Computed values

TiSi2 (C2/c), Nb substituting for Ti, 1 in 10; vdW-DF-cx; DOS within ~0.4 eV of E_F 0.314 states/eV per atom
CoPtCu2 (I4/mmm), (100) surface, 5.5 Å film; PBEsol+DMFT; max. long-lived d moment (PM state) 1.904 μB; largest equal-time local magnetic moment of any d shell 1.976 μB
FeCo2PtNi4 (Pmmm), neutral Ni vacancy (next to 4 Co, 4 Fe and 4 Ni), 32-atom cell; optB86b-vdW; DOS within ~0.4 eV of E_F 1.206 states/eV per atom; spin polarization near E_F -56.02 %; net μ_spin per cell 36.08 μB; largest single-site spin moment (m_max) 2.737 μB
Ti2RhPtCuAgAl2 (I-4, no. 82); r2SCAN; E_f -0.64 eV per atom
LaYO3 (lanthanum yttrium oxide) (R-3, no. 148); HSE06; E_f -3.64 eV per atom
Sc4RhPd3 (P4/mmm, no. 123), nickel replacing palladium (next to 6 Pd and 8 Sc), on 1 of 12 sublattice sites; r2SCAN; unit-cell parameter a 3.234 Å; unit-cell parameter c 13.31 Å; average distance from the dopant site to its 14 nearest neighbors 2.998 Å; ΔV_atom/V_atom -0.743 %
Ti3Ir2NiGa3 (P-62m); vdW-DF-cx (remark: doubtful: it includes the strain energy of another functional's geometry); E_f -0.75 eV per atom
BaCaZnN2 (I4mm, no. 107); PBEsol (remark: doubtful); hole eff. mass (directional harmonic avg.) 0.866 m_0
MnPt3 (P63/mmc, no. 194), chromium replacing manganese, dopant: Cr, 25%; HISS; DOS within ~0.4 eV of E_F 0.379 states/eV per atom; spin polarization near E_F -14.97 %; net μ_spin per cell 21.99 μB; largest single-site spin moment (m_max) 4.447 μB
In2SbSe (P4/mmm, no. 123); r2SCAN+SOC; DOS within ~0.4 eV of E_F 0.304 states/eV per atom
Cd5SSeTe3 (R3m, no. 160), (11-20) face, film thickness 6.7 Å; HSE06; calculated electronic band gap 2.28 eV
YScInAl (F-43m, no. 216), (110) face, film thickness 5.0 Å; PBEsol; calculated electronic band gap 0.00 eV